Computed values

* SrCa<sub>2</sub>In<sub>2</sub>As<sub>4</sub> in C2/m: HSE06 hybrid DFT V/N 29.3 Å³ per atom
* HfZrN2 in P63/mmc: DFT (PBEsol) V/N 11.6 Å³ per atom
* InYO2 in R-3m: DFT (PBEsol) elastic constant C<sub>13</sub> 80.42 GPa, elastic constant C<sub>33</sub> 261.6 GPa, elastic constant C<sub>44</sub> 24.91 GPa, Hill-averaged Poisson ratio 0.348, longitudinal acoustic velocity (polycrystalline average) 5.208 km s⁻¹, polycrystalline transverse sound velocity 2.512 km s⁻¹
* Au<sub>6</sub>ZnCu<sub>2</sub> in P-1: vdW-DF3-opt1 E<sub>form</sub> -0.09 eV atom⁻¹
* TiWZn<sub>4</sub> in P4/mmm: DFT (PBEsol) B<sub>0</sub> 140 GPa
* Cs<sub>2</sub>NaLiTeSe in I2<sub>1</sub>2<sub>1</sub>2<sub>1</sub>: DFT (PBEsol) static dielectric constant κ 10.9
* LaY<sub>2</sub>TiO in P4/mmm: DFT (PBEsol) (remark: without LO-TO splitting) highest-frequency Γ mode without LO–TO splitting 388 cm-1
* WTaAl<sub>10</sub> in P312: r2SCAN meta-GGA room-temperature resistivity 16.1 micro-ohm cm
* ScZrN in P-6m2, +1.5% biaxial strain in the (11-20) plane: PET-MAD-S 1.6 (machine-learned potential) energy difference ΔE with respect to the unstrained lattice 5.172 meV atom⁻¹, average in-plane stress (tensile positive) 3.112 GPa
* Al<sub>4</sub>PAs<sub>3</sub> in I-42m: PET-OMAD-S (machine-learned potential) polycrystalline shear modulus in the Voigt-Reuss-Hill approximation 37.35 GPa, Hill Young's modulus E<sub>H</sub> 95.31 GPa, elastic constant C<sub>11</sub> 103.9 GPa, elastic constant C<sub>12</sub> 54.30 GPa, elastic constant C<sub>13</sub> 54.45 GPa, elastic constant C<sub>33</sub> 103.8 GPa
* Pb<sub>2</sub>SnCl<sub>6</sub> in R-3m: rVV10 elastic constant C<sub>13</sub> 17.56 GPa, elastic constant C<sub>33</sub> 18.55 GPa, elastic constant C<sub>44</sub> 10.66 GPa, Hill-averaged Poisson ratio 0.327
* MgWRh<sub>2</sub> in P4/mmm: PBEsol+DMFT maximum long-time d-shell magnetic moment in the paramagnetic phase 0.063 Bohr magnetons, highest instantaneous on-site magnetic moment of the d electrons 1.175 Bohr magnetons, quasi-particle mass in units of the bare band mass 1.059
* HfSnS<sub>4</sub> in P3m1, +4.5% uniaxial strain along [1-100]: HSE06+D3 (remark: without LO-TO splitting) highest-frequency Γ mode without LO–TO splitting 357 cm-1
* W<sub>2</sub>Nb<sub>2</sub>GeSi<sub>7</sub> in P4mm: HSE06 hybrid DFT E<sub>form</sub> -0.39 eV atom⁻¹
* Ca<sub>2</sub>SnO<sub>4</sub> in Pbam, -1.5% biaxial strain in the (001) plane: PET-MAD-S 1.6 (machine-learned potential) energy difference ΔE with respect to the unstrained lattice 4.777 meV atom⁻¹, average in-plane stress (tensile positive) -3.978 GPa
* Ba3Mn2O5 in Immm: DFT (PBEsol) (remark: not the ground state) minimum optical phonon frequency ω<sub>min</sub> at the Γ point (imaginary modes negative) 74.65 cm-1